{"compound": "gas-phase ligand exchange Ir(CH2CHCHCH2)Cp + Al(CH3)3 → Ir(CH2CHCHCH2)(CH3) + Al(CH3)2Cp", "method": "ωB97X-D3(BJ)", "entropy change at 298 K and 1 bar from the separated reactants to the singlet activated complex of step 2 of 2 [J/(mol K)]": -200.7, "vibrational zero-point term in H(TS) − H(separated reactants) for elementary step 2 of 2 along the singlet route [kJ/mol]": 5.9}